r2SCAN+U gives Cu4MnFeO6 [Cm, monoclinic] a net magnetization of 0.00 Bohr magnetons per atom. DFT-r2SCAN predicts that FeSiP [P4/nmm, tetragonal] has a density ρ of 5.10 g cm⁻³, an E_compound − E_competing phases of 303 meV atom⁻¹, an energy of cohesion of 4.29 eV/atom and a density of states at the Fermi energy of 0.22 per eV per atom. r2SCAN+U predicts that Y2O3 [R-3, rhombohedral] (spin-unpolarized) has a calculated band gap Eg of 4.74 eV. In the lab, Y2O3 (Ia-3) shows a band gap of 5.6 eV (approximate value). DFT-r2SCAN gives Sr2Th4H13 [Pmmm, orthorhombic] a bulk modulus B of 77 GPa. DFT-r2SCAN predicts that the (10-13) face of La2PdAs2 [P6_3/mmc, hexagonal] has a workfunction of 3.52 eV. DFT-HSE06 predicts that Bi2B6O9 [P321, trigonal] has a calculated smallest direct band-gap energy Eg,dir of 1.09 eV. DFT-r2SCAN gives SrIr2As2 [I4/mmm, tetragonal] a density ρ of 10.23 g cm⁻³, an energy of cohesion of 5.05 eV/atom and a density of states at the Fermi energy of 0.413 per eV per atom. DFT-r2SCAN predicts that Nb2V4O9 [P3c1, trigonal] has a largest site-resolved magnetic moment of 1.85 μ_B, a μ_0M_s of 0.00 T and a ferromagnetic stabilization energy relative to the lowest competing magnetic order of -234 meV per magnetic atom. DFT-r2SCAN gives CsFeMoO5 [Pna2_1, orthorhombic] an average volume per atom of 17.4 Å³/atom. DFT-r2SCAN predicts that W2NiCu [P-3, trigonal] has a density ρ of 15.12 g cm⁻³, an E_compound − E_competing phases of 65 meV atom⁻¹, an energy of cohesion of 6.08 eV/atom and a density of states at the Fermi energy of 0.51 per eV per atom. DFT-r2SCAN gives Cu2GaGe [Fm-3m, cubic] an average volume per atom of 14.3 Å³/atom. DFT-r2SCAN gives CoAs2 [Pnnm, orthorhombic] a density ρ of 7.53 g cm⁻³, an E_compound − E_competing phases of 20 meV atom⁻¹, an energy of cohesion of 3.75 eV/atom and a density of states at the Fermi energy of 0.28 per eV per atom. In the lab, it shows a density of 7.2 g/cm³ (orthorhombic).